DFT results

crystal, space group, system, theory, remark, result
gas-phase dissociative ionization e⁻ + VO(OEt)3 → VO(OEt)2⁺ + OEt + 2 e⁻, -, -, ωB97M-V//ωB97X-D3(BJ), not checked against measurements; a structure keeps a stray imaginary mode, "Eth (thermochemical, 0 K) 11.50 eV"
OH-terminated α-cristobalite SiO₂(101) with 4.9 single Si-OH groups per nm², -, "loss peak (mostly the O-H stretch of hydrogen-bonded OH bonded to Si) in the infrared difference spectrum (after less before, reacting groups only, field normal to the surface, 20 cm-1 line width) of the step O-MoCl3(OH)* + H2O → O-MoCl2(OH)2* + HCl (earlier: MoCl5 binds at O-H and loses Cl as HCl, then H2O replaces the grafted group's Cl with OH, releasing HCl), 1.6 nm² cell", r2SCAN+rVV10, not checked against measurements; the product may have lower forms, IIR lost per cell (one line of equal height) 120 km/mol
indium phosphide (InP), -, "Cu_In, charge -2", DFT-r2SCAN, -, average Bader charge of 4 P atoms 2.3 Å from the defect center -0.74 e; average Bader charge of 11 In atoms 4.1 Å from the defect center 0.82 e
"hydroxylated α-Al2O3(0001), with 15.3 bridging OH per nm²", -, "band of the Mo-F stretch of F bonded to Mo (one mode per cell) at the reacting site after the step O-H* + (O)2MoF4* → (O)3MoF3* + HF (earlier: MoF6 binds at O-H and loses F as HF, then the grafted group loses F as HF to another O-H), 1.4 nm² cell", r2SCAN+rVV10, "not checked against measurements; the product may have lower forms; less sure, as it couples to atoms that were held", IR intensity per cell with the field normal to the surface 97 km/mol
pristine GaN(101̄0), -, "ordered monolayer of the amine C6H7N (R-NH2 → RNH2*, R = phenyl), 2.43 molecules per nm², 2 per cell", rev-vdW-DF2, "protons moved, so the layer isn't quite the equation's product", average number of bonds anchoring the adsorbate to the surface 1.5 per molecule; average length of the bonds between the molecule's nitrogen and surface gallium 1.96 Å; molecule–substrate bond length d(C–Ga) 2.24 Å
5-fold site of α-AlF₃(011̄2), -, "reaction Al* + 3 F* + 2 iPrOH(g) → Al vacancy + AlF(OiPr)2(g) + 2 HF(g) at a top Al atom (originally bonded to 5 F), 1.92 nm² cell", rev-vdW-DF2//r2SCAN+rVV10, r2SCAN+rVV10 missed its lab check on which materials etch, overall reaction energy per atom removed 5.68 eV
OH adsorbed on Ir(111) precovered with 5.8 CH3C per nm², -, 1.03 nm² cell, rev-vdW-DF2, -, adsorbate net charge from Bader charge analysis -0.47 e; ΔWF on adsorption 0.12 eV; highest harmonic vibrational frequency of the adsorbate 3594 cm⁻¹
non-crystalline In₂O₃, -, "O atom (bonded to 4 In; 3.99 Å from the defect) at interstitial H (charge -1; as a hydroxyl; nearest metals In at 2.6 Å, In at 2.7 Å, In at 2.8 Å, In at 2.8 Å and In at 2.9 Å)", DFT-r2SCAN, "such values missed their lab check; a learned potential made the glass; metals trap two of the electrons, and in HSE06 such forms are almost never as stable as charge +1; includes a lasting rearrangement of the glass", ¹⁷O C_Q -1.59 MHz; η (EFG) 0.60
Rh substituting for one Si atom at a depth of 1.4 Å in Si-terminated RhSi(011) (MnP structure), -, axes b < a < c, rev-vdW-DF2, this method missed its lab check on pure metals, substitution energy of Rh for Si relative to bulk Rh and bulk Si 2.88 eV; ΔE_seg (this site minus the equivalent site at 4.2 Å depth) -0.46 eV
tetragonal STO, I4/mcm, "Vac_Ti-F_O complex, charge -3, on the O site with 2 Ti at 1.96 Å and 4 Sr at 2.67 to 2.85 Å", DFT-r2SCAN, "such values missed their lab check, which had only other elements", "defect-induced change in the 2p binding energy of one titanium atom 4.1 Å from the center of the defect (initial-state model, relative to the perfect crystal) -0.66 eV; defect-induced change in the 2p binding energy of one titanium atom 4.9 Å from the center of the defect (initial-state model, relative to the perfect crystal) -0.61 eV"
CuPd, Pm3̄m, "cleavage fracture on (100) planes, cut between atomic planes 1.49 Å apart, with Cu outermost on one side and Pd on the other", PBEsol on rescaled r2SCAN geometries, not checked against measurements, ideal work of separation to form two surfaces relaxed with (1×1) periodicity 4.05 J/m^2; sum of the unrelaxed surface energies of the two cleavage faces (γ1 + γ2) 4.08 J/m^2; maximum traction under rigid separation (estimated at the r2SCAN peak-traction opening) 25.6 GPa
anatase-type TiO₂–SiO₂ superlattice with (100) stacking, -, "2 and 1 cation planes in turn, stress-free, space group P1, the ideal anatase cell's axes", PBEsol on r2SCAN+rVV10 geometries, not checked against measurements, average a-axis dynamical effective charge of oxygen -2.65 e; bb component of the Born effective charge tensor averaged over O sites -2.71 e; mean oxygen Born dynamical charge along c -2.37 e
"2×1-reconstructed, hydrogen-passivated silicon (001) surface under −3.0% epitaxial strain", -, "neutral S atom on Si's site, 2.22 nm² cell", rev-vdW-DF2//r2SCAN+rVV10, "r2SCAN+rVV10 missed its lab check; a carrier lies partly on the slab's underside; a state is metallic, and so sensitive to the k-mesh", "segregation energy from the ninth atomic layer to the top atomic layer, with that site's H gone to the gas as ½ H2 (negative if favourable) -1.13 eV"
beta-gallium(III) oxide, C2/m, "N_O-Cl_O complex, charge +1, spin 1/2, on the O site with 3 Ga at a mean 1.91 Å and the O site with 3 Ga at a mean 1.87 Å, about C1 symmetry, nucleus: O with 3 Ga at 1.80 to 1.95 Å, 2.97 Å from the atom with the most spin", DFT-HSE06, -, smallest-magnitude principal value of the ¹⁷O hyperfine tensor -0.97 MHz; intermediate-magnitude principal value of the ¹⁷O hyperfine tensor -0.98 MHz; oxygen-17 hyperfine interaction tensor eigenvalue farthest from zero -11.4 MHz; core correction A1c to the ¹⁷O Fermi-contact hyperfine coupling 2.67 MHz
elementary step CH₂NH* → CHNH* + H* on D0₂₃-type ZrAl₃(110) with Al termination, -, -, optB88-vdW//rev-vdW-DF2, the same calculation in rev-vdW-DF2 missed its lab check, "ETS − EIS, with the adsorbed reactant as initial state 0.82 eV; transition-state level on the energy profile, with the gas-phase reactant as zero -1.01 eV"
pre-reaction complex of the gas-phase ligand exchange RhCl(CO)₂ + Ga(CH₃)₃ → Rh(CH₃)(CO)₂ + Ga(CH₃)₂Cl, -, singlet, PW6B95-D3(BJ)//ωB97X-D3(BJ), not checked against measurements, relative enthalpy at 298 K (vs. separated reactants) -115.3 kJ/mol
a bilayer of ZrSSe (Se-Zr-S from the bottom) on SnSe2 sliding from AbC AcB to AbC BaC stacking, -, "sites lettered from the bottom, anions in capitals, strained to a common lattice", DFT (LDA), not checked against measurements; the LDA lacks long-range dispersion, areal interlayer binding energy of the AbC BaC stacked bilayer 13.17 meV Å⁻²
ferroelectric orthorhombic hafnia, -, "Vac_O-Si_Hf complex, charge -1, spin 1/2, on the O site with 3 Hf at a mean 2.10 Å, about C1 symmetry, nucleus: Hf with 6 O at 2.00 to 2.29 Å, 3.28 Å from the atom with the most spin", DD-PBE0 on HSE06 geometries, the electron may be partly the host's own, N↑ − N↓ in the atom's Voronoi cell 0.075 electrons
stepped Rh(211) with one Rh atom at a depth of 4.5 Å replaced by Sc, -, -, rev-vdW-DF2, this method missed its lab check on pure metals, substitution energy of Sc for Rh relative to bulk Sc and bulk Rh -1.89 eV
atomic H adsorbed on Ru(0001) precovered with 1.3 cod per nm², -, "1.59 nm² cell, cod: 1,5-cyclooctadiene", rev-vdW-DF2, this method missed its lab check on clean surfaces, formation energy referenced to gas-phase H₂ -0.61 eV
coherent rutile TiO₂/SnO₂ multilayer with periodic (100) stacking, -, "7 and 1 cation planes in turn, stress-free, space group P2/m, the ideal rutile cell's axes", r2SCAN+rVV10, this method missed its lab check; the rutile cell can't hold a distortion that may lower it; functionals disagree on whether it's polar; undoped rutile TiO2 comes out much too soft, a-axis soft-mode frequency 172 cm⁻¹; wavenumber of the soft transverse optical phonon polarised along b 129 cm⁻¹; soft-mode frequency along the c axis 45 cm⁻¹; soft-mode dielectric strength normalised to the sum over all polar phonons (E ∥ a) 0.13; relative contribution of the soft mode to the lattice dielectric constant along b 0.56; soft-mode fraction of the ionic dielectric constant along c 0.42
Ta_1 on W(211), -, -, transition-state theory on r2SCAN+rVV10 with PBEsol's prefactor, "this method missed its lab check on barriers; the program warned about an electronic state; the slab's magnetism may be an artefact; the prefactor is assumed, and may be tenfold off", "atomic exchange rate per path, adatom with surface atom, at 25 °C 1.3e-23 s⁻¹; atomic exchange rate per path, adatom with surface atom, at 100 °C 1.6e-16 s⁻¹; atomic exchange rate per path, adatom with surface atom, at 250 °C 1.8e-08 s⁻¹; atomic exchange rate per path, adatom with surface atom, at 400 °C 0.00052 s⁻¹"
formation of SiH₂ISiHClI from SiH₂I₂ and SiHCl via gas-phase insertion, -, -, ωB97X-D3(BJ), -, internuclear distance R(Si-I) of the ruptured bond in the reaction product 3.79 Å; residual Si···I Mayer bond order in the product after cleavage of that bond 0.03; Si-Si distance (new bond in the product) 2.31 Å; Si-Si Mayer bond order (new bond in the product) 0.92; newly formed Si–I bond distance in the product 2.41 Å; Mayer bond order of the new Si-I bond in the product 1.18
aluminum (Al), Fm3̄m, "substitutional-interstitial Ti-B pair (Ti on the Al site), 108-site supercell", RPBE on rescaled r2SCAN geometries, "not checked against measurements; the interaction reaches far, so further shells and periodic images may matter; only an order of magnitude, with no vibrational entropy", "equilibrium log₁₀[c_pair/(c1 c2)] in dilute solution at 100 °C (c1 and c2 for unpaired atoms, all concentrations per host atom) 4.6; equilibrium log₁₀[c_pair/(c1 c2)] in dilute solution at 400 °C (c1 and c2 for unpaired atoms, all concentrations per host atom) 3.0"